Computed values

SiMe3Cl adsorbed on α-cristobalite SiO2(101) with 4.9 Si-H per nm², non-dissociative adsorption, θ = 0.61 nm⁻² | HSE06-D3//r2SCAN+rVV10 (remark: not checked against measurements) | adsorption energy, defined as E(adsorbate/surface) − E(surface) − E(free adsorbate) -0.44 eV
C2H4 on clean Cu(100), non-dissociative adsorption, θ = 0.99 nm⁻² | RPBE (remark: the same calculation in r2SCAN+rVV10 missed its lab check) | adsorption energy, defined as E(adsorbate/surface) − E(surface) − E(free adsorbate) 0.01 eV
SiMe3Cl adsorbed on amorphous Ta2O5 with 4.7 OH per nm², non-dissociative adsorption, θ = 0.79 nm⁻² | rev-vdW-DF2//r2SCAN+rVV10 (remark: not checked against measurements; one small patch, and a learned potential made the glass; the surface is metastable, as it has a lower form; at best metastable, as a reacted form is lower in r2SCAN+rVV10) | adsorption energy, defined as E(adsorbate/surface) − E(surface) − E(free adsorbate) -0.71 eV
Ti(CH3)2Cp2 adsorbed on Si-terminated C54-TiSi2(111) precovered with 5.5 I per nm², 1.82 nm² cell | RPBE//rev-vdW-DF2 (remark: the same calculation in rev-vdW-DF2 missed its lab check on clean surfaces; the surface itself rearranges) | energy of adsorption (negative = exothermic) 0.43 eV | adsorption energy difference from the bare surface (positive if weaker) 0.06 eV
acetic acid adsorbed on β-Si3N4(0001) with 6.0 Cl and 6.0 NH per nm², non-dissociative adsorption, θ = 0.67 nm⁻² | rev-vdW-DF2//r2SCAN+rVV10 (remark: not checked against measurements) | adsorption energy, defined as E(adsorbate/surface) − E(surface) − E(free adsorbate) -0.26 eV
CH3F on the Al-terminated (10-11) surface of Ni2Al3 | optB88-vdW//rev-vdW-DF2 (remark: the same calculation in rev-vdW-DF2 missed its lab check) | energy of adsorption (negative = exothermic) -0.40 eV | formation energy relative to CH4(g), HF(g) and H2(g) 0.67 eV
dicobalt hexacarbonyl tert-butylacetylene adsorbed on bare RuAl(110), non-dissociative adsorption, θ = 1.00 nm⁻² | rev-vdW-DF2 (remark: the same calculation in r2SCAN+rVV10 missed its lab check; partly dissociated, with a bond stretched by over 18%; at best metastable, as a reacted form is lower in r2SCAN+rVV10) | adsorption energy, defined as E(adsorbate/surface) − E(surface) − E(free adsorbate) -5.75 eV
GaMe3 adsorbed on bare tetragonal SrTiO3(001), TiO2-ended, non-dissociative adsorption, θ = 0.83 nm⁻² | ωB97M-V//r2SCAN+rVV10 (remark: not checked against measurements; the real surface's reconstruction is left out) | adsorption energy, defined as E(adsorbate/surface) − E(surface) − E(free adsorbate) -1.55 eV
O3 adsorbed on hydroxyl-terminated MgO(111) with 13.1 bridging OH groups per nm², non-dissociative adsorption, θ = 1.09 nm⁻² | rev-vdW-DF2//r2SCAN+rVV10 (remark: not checked against measurements; the gap nearly closes, so it's sensitive to the cell and method) | adsorption energy, defined as E(adsorbate/surface) − E(surface) − E(free adsorbate) -0.78 eV
Al(CH3)2Cl on the Al/Ir-terminated (110) surface of IrAl at an initial CH2CHCH2 coverage of 2.9 nm⁻², simulation cell of 1.02 nm² in the surface plane | optB88-vdW//rev-vdW-DF2 (remark: the same calculation in rev-vdW-DF2 missed its lab check on clean surfaces) | energy of adsorption (negative = exothermic) -1.73 eV | adsorption energy difference from the bare surface (positive if weaker) 0.13 eV
MoF6 adsorbed on bare bixbyite In2O3(111), coverage 0.56 per nm², intact | HSE06-D3//r2SCAN+rVV10 (remark: not checked against measurements; partly dissociated, with a bond stretched by over 18%; at best metastable, as a reacted form is lower in r2SCAN+rVV10; a bond of the surface opens) | adsorption energy, defined as E(adsorbate/surface) − E(surface) − E(free adsorbate) -2.10 eV
RuO4 adsorbed on Ru(10-15) precovered with 8.9 CO per nm², 1.35 nm² cell | r2SCAN+rVV10//rev-vdW-DF2 (remark: the same calculation in rev-vdW-DF2 missed its lab check on clean surfaces; the layer rearranges into a higher form than its reference, and a lower one may exist; the search may have missed a lower arrangement of the layer) | energy of adsorption (negative = exothermic) -5.11 eV
hexafluorobutadiene adsorbed on 4H-SiC(0001), with one H on each top Si atom, coverage 1.02 per nm², intact | rev-vdW-DF2//r2SCAN+rVV10 (remark: not checked against measurements) | adsorption energy, defined as E(adsorbate/surface) − E(surface) − E(free adsorbate) -0.27 eV
CH3N(CH3)CH2C(CH3)O adsorbed on Al-terminated NiAl(100) | rev-vdW-DF2 (remark: this method missed its lab check) | energy of adsorption (negative = exothermic) -3.38 eV | formation energy relative to CH4(g), H2O(g), NH3(g) and H2(g) 2.05 eV
Sc(Me-amd)Cp2 adsorbed on Al/Sc-terminated Al3Sc(111) precovered with 6.9 CH3 per nm², 2.03 nm² cell, Me-amd: N,N'-dimethylacetamidinate | optB88-vdW//rev-vdW-DF2 (remark: the same calculation in rev-vdW-DF2 missed its lab check on clean surfaces) | energy of adsorption (negative = exothermic) -0.94 eV
EtOH adsorbed on bare amorphous HfO2, non-dissociative adsorption, θ = 0.84 nm⁻² | ωB97M-V//r2SCAN+rVV10 (remark: not checked against measurements; one small patch, and a learned potential made the glass; at best metastable, as a reacted form is lower in r2SCAN+rVV10) | adsorption energy, defined as E(adsorbate/surface) − E(surface) − E(free adsorbate) -1.97 eV
adsorbed F2 on an unsupported WS2 monolayer, non-dissociative adsorption, θ = 0.72 nm⁻² | rev-vdW-DF2//r2SCAN+rVV10 (remark: not checked against measurements; at best metastable, as a reacted form is lower in r2SCAN+rVV10) | adsorption energy, defined as E(adsorbate/surface) − E(surface) − E(free adsorbate) -0.10 eV
MoO2Cl2 on TiN(111) covered by a full layer of F at the positions the next N atoms would take, non-dissociative adsorption, θ = 1.08 nm⁻² | rev-vdW-DF2 (remark: not checked against measurements; partly dissociated, with a bond stretched by over 18%; an idealized termination; at best metastable, as a reacted form is lower in r2SCAN+rVV10; a bond of the surface opens) | adsorption energy, defined as E(adsorbate/surface) − E(surface) − E(free adsorbate) -0.13 eV
CO2 on GaN(0001) terminated by a 3:1 mix of OH and H2O on the top Ga atoms, non-dissociative adsorption, θ = 0.95 nm⁻² | r2SCAN+rVV10 (remark: not checked against measurements; the slab has an unscreened polarization field; the surface is metastable, as it has a lower form; at best metastable, as a reacted form is lower in r2SCAN+rVV10) | adsorption energy, defined as E(adsorbate/surface) − E(surface) − E(free adsorbate) -0.31 eV
adsorbed Cl atom on δ-phase Ni2Si(100) (setting b < a < c) with Ni termination and a precoverage of 13.4 Si per nm², simulation cell of 1.05 nm² in the surface plane | RPBE//rev-vdW-DF2 (remark: the same calculation in rev-vdW-DF2 missed its lab check on clean surfaces; the surface itself rearranges) | energy of adsorption (negative = exothermic) -3.53 eV | adsorption energy difference from the bare surface (positive if weaker) -0.45 eV
HCOOH adsorbed on Ir(111) already carrying 3.9 CO adsorbates per square nanometre, simulation cell of 1.03 nm² in the surface plane | RPBE//rev-vdW-DF2 (remark: the same calculation in rev-vdW-DF2 missed its lab check on clean surfaces) | energy of adsorption (negative = exothermic) 0.22 eV | adsorption energy difference from the bare surface (positive if weaker) 0.27 eV
CH3N(CH3)CH2CHCH2 adsorbed on Al/Cu-terminated θ-CuAl2(101) | r2SCAN+rVV10//rev-vdW-DF2 (remark: the same calculation in rev-vdW-DF2 missed its lab check) | energy of adsorption (negative = exothermic) -1.89 eV | formation energy relative to CH4(g), NH3(g) and H2(g) 4.11 eV
ZnCl2* on W(110) | rev-vdW-DF2 (remark: this method missed its lab check; some starts fell apart, so it may be short-lived) | energy of adsorption (negative = exothermic) -2.21 eV | formation energy E_f with respect to solid zinc and gaseous HCl and H2 -3.00 eV
adsorbed CH3 on the aluminum-terminated (110) surface of Al3Ta already bearing 8.6 CH3O per square nanometer, simulation cell of 1.4 nm² in the surface plane | RPBE//rev-vdW-DF2 (remark: the same calculation in rev-vdW-DF2 missed its lab check on clean surfaces; the surface itself rearranges; the layer rearranges into a higher form than its reference, and a lower one may exist; the layer has a lower arrangement that the search missed) | energy of adsorption (negative = exothermic) -0.96 eV | adsorption energy difference from the bare surface (positive if weaker) 0.84 eV
SiHCl3 adsorbed on Si-terminated MnP-type RhSi(011) (axes b < a < c) precovered with 10.1 F per nm², 1.58 nm² cell | rev-vdW-DF2 (remark: this method missed its lab check on clean surfaces; the surface itself rearranges; the layer rearranges into a lower form than its reference; may include a further rebuilding of the surface) | energy of adsorption (negative = exothermic) -0.43 eV
HfCp(NMe2)3 adsorbed on Si(111), with one Cl on each top Si atom, non-dissociative adsorption, θ = 0.87 nm⁻² | HSE06-D3//r2SCAN+rVV10 (remark: not checked against measurements; the gap nearly closes, so it's sensitive to the cell and method) | adsorption energy, defined as E(adsorbate/surface) − E(surface) − E(free adsorbate) -0.66 eV
Mo(N(CH3)2)4 on Mo(321) with 16.2 B atoms per nm² preadsorbed, simulation cell of 1.67 nm² in the surface plane | RPBE//rev-vdW-DF2 (remark: the same calculation in rev-vdW-DF2 missed its lab check on clean surfaces; includes a transfer of charge that depends on the cell, and is probably overstated) | energy of adsorption (negative = exothermic) 0.09 eV
N2 on rutile TiO2(110) with a chlorinated surface of 2.6 terminal and 2.6 bridging Cl per nm², non-dissociative adsorption, θ = 0.87 nm⁻² | rev-vdW-DF2//r2SCAN+rVV10 (remark: not checked against measurements; depends on the slab's thickness) | adsorption energy, defined as E(adsorbate/surface) − E(surface) − E(free adsorbate) -0.34 eV
adsorbed Nb(CH3)3Cl2 on the silicon-terminated (10-12) surface of NbSi2 already bearing 3.3 N(CH3)2 per square nanometer, simulation cell of 1.53 nm² in the surface plane | RPBE//rev-vdW-DF2 (remark: the same calculation in rev-vdW-DF2 missed its lab check on clean surfaces; the layer rearranges into a higher form than its reference, and a lower one may exist; the search may have missed a lower arrangement of the layer) | energy of adsorption (negative = exothermic) 2.01 eV | adsorption energy difference from the bare surface (positive if weaker) 1.59 eV
CH3CH2I adsorbed on Rh(111) precovered with 1.3 hfac per nm², 1.57 nm² cell, hfac: hexafluoroacetylacetonate | optB88-vdW//rev-vdW-DF2 (remark: the same calculation in rev-vdW-DF2 missed its lab check on clean surfaces) | energy of adsorption (negative = exothermic) -1.66 eV
W(NtBu)2(NMe2)2 adsorbed on bare AlN(10-10), non-dissociative adsorption, θ = 0.59 nm⁻² | ωB97M-V//r2SCAN+rVV10 (remark: not checked against measurements; at best metastable, as a reacted form is lower in r2SCAN+rVV10) | adsorption energy, defined as E(adsorbate/surface) − E(surface) − E(free adsorbate) -5.23 eV
pyridine adsorbed on GaAs(110), with one OH on each top Ga and one H on each top As, non-dissociative adsorption, θ = 0.74 nm⁻² | RPBE-D3//r2SCAN+rVV10 (remark: not checked against measurements; the surface is metastable, as it has a lower form) | adsorption energy, defined as E(adsorbate/surface) − E(surface) − E(free adsorbate) -0.70 eV